1. Ba2MoO6Zr (I4/mmm): DFT (r2SCAN) lattice constant a 5.847 angstrom, c-axis lattice parameter 8.268 angstrom